With r2SCAN, we obtain for the (110) surface of MgScIrNi [F-43m] (4.4 Å film) an E_surf of 1.54 J/m2.
As measured, W (Im-3m) has a mean surface energy of 2.8 J/m² (solid-vapor surface). Calculations on the (110) surface of W [Pm-3n] (11.6 Å film) with HSE03 (remark: doubtful: it includes the strain energy of another functional's geometry) yield an E_surf of 4.01 J/m2.
With PBEsol, we obtain for a (10-10)-oriented GaCuMn surface [P63/mmc, #194] (10.6 Å thick film) an E_surf of 1.90 J/m2.
Calculations on a (001)-oriented WTa2Ge6 surface [C222, #21] (20.1 Å thick film) with rev-vdW-DF2 (remark: doubtful: it includes the strain energy of another functional's geometry) yield an E_surf of 1.61 J/m2.